crystal & space group & system & method & remark & result \\
\hline
HfZrO4 & Pc & gold-on-hafnium substitution, M_tot = 1 μ_B at q = -2, M_tot = 0 μ_B at q = -3 & r2SCAN & it has rearranged away from the named sites & mass-weighted displacement ΔQ between the charge states (-2/-3) 12.29 amu^½ Å; largest displacement of an atom between the charge states (-2/-3) 0.80 Å \\
reconstructed variant of OH-bearing amorphous SiO2 & - & recoil ejection of Si(OH) from the surface, 1.45 nm² cell, 0 K, one simulation of a 25.65 eV kick along the outward normal to the whole Si(OH) unit, which is anchored by 3 Si-O bonds and whose Si sits 1.69 Å below the top atom & r2SCAN molecular dynamics & a learned potential made the glass & rise of the Si(OH) (at 5.13 fs) 0.53 Å; rise of the Si(OH) (at 10.38 fs) 1.01 Å; rise of the Si(OH) (at 17.06 fs) 1.54 Å; rise of the Si(OH) (at 24.55 fs) 2.04 Å; rise of the Si(OH) (at 33.16 fs) 2.53 Å; rise of the Si(OH) (at 43.54 fs) 3.05 Å \\
freestanding 1L h-BN & - & one impact of a neutral 50 eV Ar atom, incident at 75° from the normal, on a line that passes 1.75 Å from N at the top and 1.78 Å from B at the top, slab at 0 K, depths below the host's highest atom, negative above it & r2SCAN molecular dynamics & one trajectory, not a mean & depth of the projectile (at 26 fs) -2.41 Å; depth of the projectile (at 30.2 fs) -2.26 Å; depth of the projectile (at 40.4 fs) -1.99 Å; depth of the projectile (at 47.3 fs) -1.92 Å; depth of the projectile (at 69.3 fs) -2.21 Å; depth of the projectile (at 87 fs) -2.78 Å \\
thermal ALD of Ru on Ru(10-11) from RuCp2, then CH3OH & - & doses: 10 Pa for 2 s then 100 Pa for 10 s, with 5 s purges & a mean-field microkinetic model on RPBE//rev-vdW-DF2 (worse than guessing on published processes) & this model missed its lab check; the model has no sink for the precursor's carbon, so any that stays limits growth; no growth of Ru; that may be false, as this functional puts deposition too far uphill & net Ru growth per cycle (100 °C) 0.00 atoms/nm²; net Ru growth per cycle (200 °C) 0.00 atoms/nm²; net Ru growth per cycle (300 °C) 0.00 atoms/nm²; net Ru growth per cycle (400 °C) 0.00 atoms/nm² \\
regular O site near the GeO2/Ge(001) interface & - & 0.6 Å into the amorphous GeO2 from interface 1, total charge +1, reaction: H in a bond of the channel → H on the interface's O & HISS + transition-state theory with a kT/h prefactor & one path at one site in one model; an end point may not be fully relaxed; more than one step, with one saddle converged; not checked against measurements & log10 of the zero-point-corrected reverse rate per second (at 125 °C) -14.2; log10 of the zero-point-corrected reverse rate per second (at 400 °C) -2.9 \\
Al(N(CH3)2)3 adsorbed on Al-terminated θ-CuAl2(001) precovered with 2.2 hfac per nm² & - & 1.83 nm² cell, hfac: hexafluoroacetylacetonate & optB88-vdW//rev-vdW-DF2 & the same calculation in rev-vdW-DF2 missed its lab check on clean surfaces; the surface itself rearranges; the layer rearranges into a higher form than its reference, and a lower one may exist; the layer has a lower arrangement that the search missed; the search may have missed a lower arrangement of the layer & adsorption energy (negative if bound) -1.72 eV \\
uncovered (111) face of rhodium & - & band of the C-O stretch of CO bonded to Ni (one mode per cell) at the reacting site after the step Ni(CO)4 → Ni(CO)3* + CO*, supercell cross-section 1.0 nm² & rev-vdW-DF2 & not checked against measurements; the product may have lower forms & infrared intensity (per cell, field normal to the surface) 440 km/mol \\
one excess Zr atom in hydrogenated a-SiCN at 39 at.% H & - & q = +2, midgap Fermi level, mean over the most stable site in each supercell & HSE06 on r2SCAN geometries & not checked against measurements; the glass is a bond-switching model & solution energy (against a free Zr atom) -3.77 eV \\
amorphous In-Zn-O with In:Zn = 1:2 & - & Zn atom (bonded to 4 O; 3.98 Å from the defect) at an O vacancy holding two H (charge +2; as one H on metal and a hydroxyl; the missing O was bonded to 2 In and 1 Zn; nearest metals Zn at 1.9 Å, In at 2.0 Å, In at 2.0 Å, In at 3.2 Å and Zn at 3.9 Å) & r2SCAN & not checked against measurements; a learned potential made the glass; without the cell's charged background, about 0.2 eV higher per unit of positive charge; with the core hole its sign may differ & initial-state Zn 1s binding-energy shift (relative to its element's mean in the defect-free film) 0.12 eV; initial-state Zn 1s binding-energy shift (relative to the same atom without the defect) 0.04 eV \\
amorphous In-Zn oxide (In:Zn = 2:1) & - & O atom (bonded to 3 In; 2.63 Å from the defect) at an O vacancy (charge 0; the missing O was bonded to 4 In; nearest metals In at 1.7 Å, In at 2.4 Å, In at 2.5 Å, In at 2.8 Å and Zn at 3.7 Å) & r2SCAN & such values missed their lab check; a learned potential made the glass; includes a lasting rearrangement of the glass & quadrupole coupling C_Q of ¹⁷O 4.92 MHz; field-gradient asymmetry η 0.06 \\
Al7BN8 & Cm & rhenium-on-aluminum substitution, ordered alloy, Wyckoff position 4b coordinated by 4 N atoms at 1.90 Å on average, using elemental reservoirs & HSE06 & a hybrid suits this metal reservoir poorly; not checked against measurements & formation energy with Fermi level at valence band top (charge 0) 6.44 eV; formation energy with Fermi level at valence band top (charge -1) 9.85 eV; formation energy with Fermi level at valence band top (charge -2) 14.10 eV; formation energy with Fermi level at valence band top (charge -3) 19.05 eV \\
ZrSi2 & Cmcm & free-standing wire, 0.42 nm across and running along [100],, periodic ZrSi2 cell of 3 atoms, competing spin-polarized solution, site moments reaching 0.45 μ_B and adding up to 0.47 μ_B per cell & RPBE on rescaled r2SCAN geometries & not checked against measurements; another spin state competes & ballistic conductance per cross-sectional area (300 K, current along the wire) 1.02 ×10¹⁵ S/m² \\
bare amorphous Al2O3 & - & one impact of a neutral 25 eV Ar atom, incident along the normal, aimed at a point 0.1 Å from the highest Al atom, on a line that passes 0.10 Å from Al 0.5 Å below the top and 1.69 Å from O at the top, slab at 0 K, at the moment of the greatest force on the projectile & r2SCAN & not checked against measurements; one trajectory, not a mean; a learned potential made the glass & potential energy (relative to the slab at rest and the projectile far away) 13.21 eV \\
Co & Fm-3m & free-standing wire, 1 nm across and running along [100],, longitudinal transport at 300 K, 26 atoms per period & r2SCAN on rescaled PBEsol geometries & not checked against measurements; a lower magnetic state may have been missed & ballistic conductance (Fermi level shifted by -0.2 eV) 9.67 G₀; ballistic conductance (Fermi level shifted by -0.1 eV) 10.8 G₀; ballistic conductance (Fermi level shifted by +0.1 eV) 10.0 G₀; ballistic conductance (Fermi level shifted by +0.2 eV) 10.1 G₀ \\
N_ad on free-standing ML WSi2N4 & - & - & r2SCAN+rVV10 & not checked against measurements & binding energy of the free neutral atom to the sheet (positive if bound) 0.12 eV \\
aqueous cleavage of the Si-O bond of Si(CH3)2(OH)-OH (a cluster model of a low-k organosilicate) by OH⁻ & - & extra explicit waters: 3, etchant: 1 M, mechanism: associative & DLPNO-CCSD(T)/CBS//B3LYP-D4 plus ωB97M-V/SMD solvation & this method missed its lab check & Gibbs energy of the reactant complex relative to the separated reactants (25 °C) 0.9 kJ/mol; Gibbs energy of the first transition state relative to the separated reactants (Si-O forms, 25 °C) 65.0 kJ/mol; Gibbs energy of the intermediate relative to the separated reactants (adduct, 25 °C) 55.8 kJ/mol; Gibbs energy of the second transition state relative to the separated reactants (Si-O breaks, 25 °C) 64.7 kJ/mol; Gibbs energy of the product complex relative to the separated reactants (25 °C) -2.5 kJ/mol \\
transition state of the gas-phase oxidative addition Ru(CH3)Cp(CO) + H2O → RuH(CH3)Cp(OH)(CO) & - & via the spin-singlet route & ωB97X-D3(BJ) & - & O-H distance (breaking bond) 1.52 Å; O-H Mayer bond order (breaking bond) 0.22; Ru-O distance (forming bond) 2.10 Å; Ru-O Mayer bond order (forming bond) 0.63; Ru-H distance (forming bond) 1.58 Å; Ru-H Mayer bond order (forming bond) 0.66 \\
antiferrodistortive SrTiO3 & - & silver-on-titanium substitution, M_tot = 0 μ_B at q = +1, M_tot = 1 μ_B at q = 0 & HISS & the same atoms are lower as another defect; one charge is never the lowest (negative U); depends on the cell's size; may include a distortion of the host itself & mass-weighted displacement ΔQ between the charge states (+1/0) 2.02 amu^½ Å; largest displacement of an atom between the charge states (+1/0) 0.16 Å \\
O3 adsorbed on bare InAs(110) & - & coverage 0.64 per nm², intact & r2SCAN+rVV10 & at best metastable, as a reacted form is lower in r2SCAN+rVV10; a bond of the surface opens & deformation energy of the surface 1.96 eV; deformation energy of the adsorbate 1.49 eV; interaction energy of the deformed adsorbate and surface -5.77 eV; nonlocal dispersion term of the adsorption energy -0.14 eV; zero-point energy change on adsorption 0.02 eV; highest harmonic wavenumber of the adsorbate 842 cm-1 \\
GaAs (space group F-43m) doped with 3.4×10²⁰ cm⁻³ Tl occupying 1.56% of the Ga sublattice & - & periodic charge-neutral doping, pristine r2SCAN lattice constants, SOC not included & LAK on r2SCAN geometries & not checked against measurements & band velocity relative to the undoped band's (corrected for the array's band folding, conduction band, at the level that one electron per dopant would reach) 0.99; spectral weight kept by the unfolded band (conduction band, at the level that one electron per dopant would reach) 99 %; share of the band on Tl (conduction band, at the level that one electron per dopant would reach) 2.2 %; share of the band on the replaced atom before doping (conduction band, at the level that one electron per dopant would reach) 0.9 % \\
a Ga vacancy near the interface of amorphous Al2O3 on amorphous InGaZnO4 & - & 2.2 Å into the amorphous InGaZnO4 from interface 1 & TASK & one site in one model; the glass itself may hold the carrier; includes a wider rearrangement of the stack; an unsure charge correction; the same calculation in HSE06 missed its lab check & transition level above valence band of amorphous InGaZnO4 (+1/-1) 0.65 eV; transition level above valence band of amorphous InGaZnO4 (0/-1) 0.05 eV \\
a-SiO2-coated a-InGaZnO4 & - & Ga vacancy with added H (charge -2; 3.0 Å into the amorphous InGaZnO4 from the interface; nearest its centre are H at 0.7 Å, O at 1.4 Å and O at 1.5 Å) in a stack & PBEsol on HSE06 geometries & atoms' shifts narrowly missed their lab check; one small model of the interface; includes a wider rearrangement of the stack & initial-state O 1s binding-energy shift caused by the defect (one atom 2.8 Å from the defect's centre) -0.62 eV; initial-state Ga 2p binding-energy shift caused by the defect (one atom 2.8 Å from the defect's centre) -0.51 eV; initial-state O 1s binding-energy shift caused by the defect (one atom 2.9 Å from the defect's centre) -0.82 eV; initial-state In 3d binding-energy shift caused by the defect (one atom 3.2 Å from the defect's centre, the lower in value of 2 sorts there) -0.61 eV; initial-state In 3d binding-energy shift caused by the defect (one atom 3.2 Å from the defect's centre, the higher in value of 2 sorts there) -0.12 eV; initial-state O 1s binding-energy shift caused by the defect (one atom 3.2 Å from the defect's centre, the lower in value of 2 sorts there) -0.36 eV \\
rutile TiO2 & P42/mnm & Mn on Ti's site, charge -1, spin 2, about D2h symmetry, nucleus: O with 3 Ti at 1.95 Å, 4.55 Å from the atom with the most spin, mean of 2 alike & DD-PBE0 on HSE06 geometries & - & isotropic ¹⁷O hyperfine coupling a -0.22 MHz; axial ¹⁷O hyperfine coupling b (A∥ = a + 2b) -0.20 MHz; quadrupole coupling eQVzz/h of ¹⁷O 1.24 MHz; net spin on the atom (in its Voronoi cell) 0.003 electrons \\
SiH2I2* → SiHI2* + H* on Si-terminated C54-TiSi2(111) (8.8 preadsorbed Si/nm²) & - & cell cross-section 1.36 nm^2 & harmonic transition-state theory on optB88-vdW//rev-vdW-DF2 & the same calculation in rev-vdW-DF2 missed its lab check on clean surfaces' barriers & log10 of the forward rate constant in s⁻¹ (200 °C) 4.5; log10 of the forward rate constant in s⁻¹ (300 °C) 5.9; log10 of the forward rate constant in s⁻¹ (400 °C) 7.0; log10 of the backward rate constant in s⁻¹ (300 °C, per site at unit coverages) 1.1; log10 of the reaction probability per collision from the gas (300 °C) -5.5 \\
PtAl2 & Fm-3m & yttrium-on-aluminum substitution & RPBE on r2SCAN geometries & not checked against measurements; may not be converged with the cell's size & solution energy (against bulk Y and bulk Al) 0.49 eV \\
WC & P-6m2 & O_i diffusion, along the fastest diffusion direction, nearly isotropic & r2SCAN + harmonic transition-state theory & not checked against measurements; a lower path may have been missed; most of the impurity would be trapped at vacancies, so a measured diffusivity would be lower & log10 of the diffusivity in m²/s (100 °C) -44.2; log10 of the diffusivity in m²/s (400 °C) -26.9; log10 of the diffusivity in m²/s (800 °C) -18.9; activation energy of diffusion (Arrhenius slope at 400 °C) 2.88 eV; log10 of the diffusion prefactor D0 in m²/s (400 °C) -5.3 \\
uncovered (110) face of molybdenum & - & F atom (bonded to Si) of intact adsorbed SiF2, areal coverage of 0.89 per square nanometer & RPBE ΔSCF on r2SCAN+rVV10 geometries & its lab check passed, but had no case like this & core-level F 1s binding energy (from the Fermi level, calibrated to one measured line) 685.36 eV \\
clean Si-Co-Si trilayer-terminated CoSi2(111) & - & surface Si atom (bonded to 3 Co and 2 Si, and to Cl and Nb of the adsorbate; level with the adsorbate-free surface's top heavy atom; one of 2 alike) beside reacted NbCl5 (split into Cl3Nb (on Co and Si) and 2 × Cl (on Si)), areal coverage of 0.91 per square nanometer & r2SCAN+rVV10 & other products may be lower & shortest bond length Si-Co 2.22 Å; longest bond length Si-Co 2.30 Å; shortest bond length Si-Si 2.53 Å; longest bond length Si-Si 2.55 Å; bond length Si-Cl (to the adsorbate) 2.18 Å; bond length Si-Nb (to the adsorbate) 2.64 Å \\
adsorbate-free TiN(100) & - & reaction BCl3 → BCl2* + Cl* (dissociative adsorption), periodic surface cell, 1.16 nm² & rev-vdW-DF2//r2SCAN+rVV10 & not checked against measurements & adsorption energy before reaction (negative if bound) -2.14 eV; reaction energy (from the separated reactants to the product) -2.00 eV; reaction energy (from the separated reactants to the product, at the best site found) -2.20 eV \\
SiGe (F-43m) with Zn on 6.25% of the Ge sites (1.5×10²¹ cm⁻³) & - & ordered alloy, periodic array of neutral dopants, at the undoped r2SCAN lattice, no spin-orbit coupling & HSE06 on r2SCAN geometries & not checked against measurements & dopant scattering potential for holes (rms matrix element times cell volume, between states 0.80 Å⁻¹ apart and 0.36 eV from the band edge) 180 eV Å³ \\
amorphous 3:1:1 indium-gallium-zinc oxide & - & In atom (bonded to 5 O; 3.24 Å from the defect) at interstitial H (charge -1; as H on metal; nearest metals Zn at 1.7 Å, In at 1.8 Å, Zn at 2.8 Å, Ga at 3.1 Å and In at 3.2 Å) & r2SCAN & such values missed their lab check, which had only other elements; a learned potential made the glass; usually not the lowest form at this charge & quadrupole coupling C_Q of ¹¹⁵In -213 MHz; field-gradient asymmetry η 0.65 \\
amorphous 5:1:6 indium-gallium-zinc oxide & - & Zn atom (bonded to 4 O; 2.31 Å from the defect) at interstitial H (charge -1; as a hydroxyl; nearest metals Zn at 2.3 Å, Zn at 2.6 Å, In at 2.7 Å, In at 2.9 Å and In at 2.9 Å) & HSE06 on r2SCAN geometries & such values missed their lab check; a learned potential made the glass; it may ionize in a larger cell; metals trap two of the electrons, and in HSE06 such forms are almost never as stable as charge +1; includes a lasting rearrangement of the glass & quadrupole coupling C_Q of ⁶⁷Zn -18.3 MHz \\